| Formula | Space group | Case | Functional | Remark | Result |
|---|---|---|---|---|---|
| PdCoPt₄ | Pmmm | on the lattice of PdCoNi4 | WC | - | theoretical band gap 0.0 eV |
| Ba₃CaS₄ | P4/mmm | on the lattice of Ba3CaSe4 | HSE06 | - | elastic constant C33 50.57 GPa; elastic constant C44 21.96 GPa; Poisson's ratio (Hill average) 0.187; longitudinal speed of sound in a polycrystal 3.962 km/s; transverse speed of sound in a polycrystal 2.458 km/s; elastic Debye temperature 248.6 K |
| Ba₂SnIn | Cm | - | PBEsol | doubtful: it relaxed to a cell whose proportions differ from the given one's by over 8% | density of states within about 0.2 eV of the Fermi level 0.766 states/eV per atom; mean Fermi velocity 3.285 10⁵ m/s |
| Sn₂NbSe₅S | Cm | - | rev-vdW-DF2 | - | density of states within about 0.2 eV of the Fermi level 0.224 states/eV per atom |
| Y₄CoIrPd | P2/m | - | r2SCAN | - | formation energy -0.6 eV per atom |
| NbMo2Se2Te4 | P3m1 | - | PET-OMat-S (machine-learned potential) | doubtful: it includes the strain energy of another functional's geometry | formation energy -0.5 eV per atom |
| BeHg4Se5 | I-4 | - | r2SCAN | - | lattice constant a 9.409 Å; lattice constant c 5.994 Å; density 7.550 g/cm³; mean distance to the nearest neighbour 2.461 Å; shortest distance from Be to its first shell of neighbours 2.256 Å; longest distance from Be to its first shell of neighbours 2.256 Å |
| BaCaBiBr | R3̄m | -1.5% uniaxial strain along [1-100] | LDA (VWN) | - | theoretical smallest direct gap 1.662 eV |
| Pb3SnS2Se2 | Pmm2 | +0.5% uniaxial strain along [100] | HSE06 | - | theoretical band gap 0.4 eV |
| Pb₂HgZn₂Te₅ | R3m | - | MACE-MPA-0 (machine-learned potential) | - | volume 38 Å³ per atom |
| AlSiO₃ | P3̄1m | +1% biaxial strain in the (0001) plane | PBEsol | doubtful: two programs disagree under PBEsol | mean electron effective mass 1.02 electron masses |
| LaCo₂B₂ | I4/mmm | - | LAK | - | density of states within about 0.2 eV of the Fermi level 0.402 states/eV per atom |
| BaMnSb₂O₈ | C2/m | on the lattice of BaMnAs2O8 | PBEsol | - | net magnetic moment 0.2 μB per atom |
| SrV₂O₄ | Cmcm | - | optPBE-vdW | - | theoretical band gap 0.0 eV |
| Zn₄HgSeTe₄ | I4mm | - | LDA | - | theoretical band gap 0.0 eV |
| In₇Te₁₀ | R32 | at 1.5 GPa | PBEsol | - | theoretical smallest direct gap 0.819 eV |
| Sr3V2Se7 | I4/mmm | at 4.5 GPa | PBEsol | - | change in volume -6.680 % |
| zircon-type ScVO₄ | I4₁/amd | -3% biaxial strain in the (110) plane | r2SCAN | - | energy relative to the unstrained cell 16.25 meV/atom; mean in-plane stress, positive in tension -7.281 GPa |
| Ca₂AgCuS₂F₂ | P4̄m2 | on the lattice of Sr2AgCuS2F2 | evGW0@r2SCAN | - | theoretical smallest direct gap 1.978 eV; median energy of the optical transitions 6.659 eV |
| Mo₄GaTe₄Se₄ | F4̄3m | - | PBEsol | doubtful: the smearing may have much effect on the result | net magnetic moment 0.1 μB per atom |
| Pd₂AlSi | P2₁/c | - | PBEsol | - | lowest optical phonon at the zone centre (negative if imaginary) 91.38 cm⁻¹ |
| CrCo | Pm3̄m | on the lattice of CrAl | r2SCAN | - | density of states within about 0.4 eV of the Fermi level 1.142 states/eV per atom; spin polarisation near the Fermi level -32.80 %; shear modulus (Hill average) 49.74 GPa; Young's modulus (Hill average) 96.29 GPa; largest spin moment on one atom 3.444 μB; Poisson's ratio (Hill average) -0.032 |
| ZrIrCo4 | F-43m | +0.5% uniaxial strain along [001] | r2SCAN | - | volume 13 Å³ per atom |
| Zr₂CoSb | P2₁/m | - | r2SCAN | - | volume 20 Å³ per atom |